1. Ag3TeS3F (R3m): SevenNet-l3i5 (machine-learned potential) bulk modulus B 34 GPa
2. Y3PdAg2 (P4/mmm): MACE-MPA-0 (machine-learned potential) bulk modulus B 68 GPa